Computed values

TiSiC2 (P3m1) was studied in DFT-PBEsol (remark: doubtful), where its orientationally averaged effective hole mass (harmonic average) equals 0.698 m0.

tantala (Pbam) was studied in DFT-PBE, where its unit cell dimension a equals 5.778 Å, its unit cell dimension b equals 12.03 Å, its lattice parameter c equals 3.616 Å, its volumetric mass density equals 5.839 g cm⁻³ and its mean nearest-neighbour distance equals 1.873 Å. Experimentally, Ta2O5 (phase not stated) has a density of 8.2 g/cm³ (printed as specific gravity).

CdHgS2 (P3m1) (+2.4% biaxial strain in the (10-10) plane, other dimensions held) was studied in DFT (LDA), where its strain energy per atom equals 12.23 meV/atom and its ⟨σ_∥⟩ (tension positive) equals 3.155 GPa.

B4N3As (P-6m2) was studied in MACE-MPA-0+D3(BJ) (machine-learned potential), where its mean atomic volume equals 12.0 A^3/atom.

CsScCl4 (P42/nmc) (-2% biaxial strain in the (001) plane) was studied in rev-vdW-DF2, where its computed energy gap equals 4.53 eV.

Pt5S7Se3 (P3m1) (P3m1 order with 10% unlike pairs) was studied in rev-vdW-DF2, where its total energy with respect to the P3m1 configuration with 20% unlike-atom pairs equals 0.409 meV/atom.

zinc telluride was studied in PW91, where its modulus of rigidity (Hill average) equals 22.96 GPa, its E_Hill equals 58.73 GPa, its c11 equals 64.48 GPa, its c12 equals 34.26 GPa and its c44 equals 30.39 GPa. Experimentally, it has a shear modulus of 23.5 GPa, a Young's modulus of 61.1 GPa, a C11 of 71 GPa (sphalerite, single crystal), a C12 of 40.7 GPa (cubic) and a C44 of 31.15 GPa (cubic, single crystal, 298 K).

Sc3AlGe (Pm-3m) was studied in DFT (r2SCAN), where its K_0 equals 64 GPa.

Within DFT-PBE, a two-dimensional structure of NiBi2Te4 is found to have a vacuum work function of 4.29 eV.

Within MACE-MPA-0 (machine-learned potential), SrZrRu2Si2 (P4mm) is found to have a wavenumber of the lowest-lying optical phonon at the Brillouin zone centre (negative if imaginary) of 104.8 cm^-1.

Within PBE+D3(BJ), 1T-hafnium disulfide (biaxial ε_∥ = -1.5%, (0001) plane) is found to have a strain energy per atom of 5.571 meV/atom and a ⟨σ_∥⟩ (tension positive) of -2.719 GPa.

YSc2N3 (P-3m1) (under uniaxial strain of +1.6% in the [1-100] direction) was studied in DFT-PBEsol, where its wavenumber of the lowest-lying optical phonon at the Brillouin zone centre (negative if imaginary) equals 148.8 cm^-1.

Within DFT-PBEsol, CoAgCu (Imm2) is found to have a unit cell dimension a of 2.626 Å, a unit cell dimension b of 3.583 Å, a lattice parameter c of 8.235 Å, a volumetric mass density of 9.873 g cm⁻³, a mean nearest-neighbour distance of 2.557 Å and a minimum first-shell distance around Cu of 2.522 Å.

magnesium metagermanate (R3m) was studied in rev-vdW-DF2 (remark: doubtful), where its mean density of states in a window of roughly ±0.2 eV centred on E_F equals 0.098 states/eV per atom.

Within MACE-MPA-0 (machine-learned potential), palladium monogermanide (P63mc) (in the unit cell of PbGe) (remark: without LO-TO splitting) is found to have a top zone-centre optical mode of 104 cm^-1.

In3I2Br (P-6m2) was studied in DFT-PBE, where its volumetric mass density equals 4.526 g cm⁻³, its mean nearest-neighbour distance equals 3.440 Å, its unit cell dimension a equals 4.750 Å, its lattice parameter c equals 12.74 Å and its average In-site bond length (first coordination sphere) equals 3.511 Å.